DFT results

1. Y-doped wurtzite Al0.67Sc0.33N with Y on 8.33% of cation sites, (0001) film, 0% biaxial strain, one Al28Sc16Y4N48 SQS: r²SCAN (remark: not checked against measurements) a-axis lattice constant 3.329 angstrom, cell length c 5.042 angstrom
2. zinc blende GaN doped with 25% Sc on the cation sites, σ = 0, single SQS configuration, Ga36Sc12N48: DFT-LDA a-axis lattice constant 4.544 angstrom
3. polar orthorhombic ZrO2 (space group 29) with cation-site Sc at 6.25% and compensating O vacancies on 1.56% of the O sublattice, σ = 0, single SQS configuration, Zr30Sc2O63: DFT-LDA (remark: not checked against measurements) a-axis lattice constant 5.201 angstrom, unit-cell parameter b 5.015 angstrom, cell length c 5.041 angstrom
4. polar orthorhombic Hf0.5Zr0.5O2 (space group 29) with cation-site Er at 12.5% and compensating O vacancies on 3.12% of the O sublattice, σ = 0, single SQS configuration, Hf14Zr14Er4O62: GGA-PBEsol (remark: not checked against measurements) a-axis lattice constant 5.244 angstrom, unit-cell parameter b 5.070 angstrom, cell length c 5.114 angstrom
5. ZnO (wurtzite), film orientation (0001), biaxial strain ε = 0%: r2SCAN+rVV10 (remark: not checked against measurements) a-axis lattice constant 3.225 angstrom, cell length c 5.197 angstrom
6. layered hexagonal AlN alloyed with B (16.7% of the cation sublattice), flat layers imposed, epitaxial constraint: wurtzite-phase (0001), biaxial strain -2%, single quasirandom configuration, Al40B8N48: DFT-LDA (remark: not checked against measurements) a-axis lattice constant 2.942 angstrom, cell length c 5.001 angstrom
7. In-doped wurtzite Al0.75Sc0.25N with In on 16.7% of cation sites, σ = 0, single SQS configuration, Al28Sc12In8N48: DFT-LDA (remark: not checked against measurements) a-axis lattice constant 3.258 angstrom, cell length c 5.105 angstrom
8. polar orthorhombic HfO2 (space group 29) with cation-site Nd at 18.8% and compensating O vacancies on 4.69% of the O sublattice, σ = 0, single SQS configuration, Hf26Nd6O61: GGA-PBEsol (remark: not checked against measurements; the polar phase is strongly distorted) a-axis lattice constant 5.261 angstrom, unit-cell parameter b 5.114 angstrom, cell length c 5.159 angstrom
9. Pca2₁ Hf0.5Zr0.5O2 with 12.5% Ce on the cation sites, (001) film, +2% biaxial strain, one Hf14Zr14Ce4O64 SQS: DFT-LDA (remark: not checked against measurements) a-axis lattice constant 5.335 angstrom, unit-cell parameter b 5.151 angstrom, cell length c 5.005 angstrom
10. polar orthorhombic Hf0.5Zr0.5O2 (space group 29) with cation-site Mn at 9.38% and compensating O vacancies on 4.69% of the O sublattice, σ = 0, single SQS configuration, Zr15Hf14Mn3O61: HSE (remark: not checked against measurements) a-axis lattice constant 5.221 angstrom, unit-cell parameter b 5.057 angstrom, cell length c 5.088 angstrom
11. layered hexagonal AlN alloyed with Y (16.7% of the cation sublattice), flat layers imposed, epitaxial constraint: wurtzite-phase (0001), biaxial strain -2%, single quasirandom configuration, Al40Y8N48: DFT-LDA (remark: not checked against measurements) a-axis lattice constant 3.142 angstrom, cell length c 4.751 angstrom
12. Pca2₁ ZrO2 with 6.25% Ti on the cation sites, (111) film, -1% biaxial strain, one Zr30Ti2O64 SQS: GGA-PBEsol (remark: not checked against measurements) a-axis lattice constant 5.225 angstrom, unit-cell parameter b 5.009 angstrom, cell length c 5.036 angstrom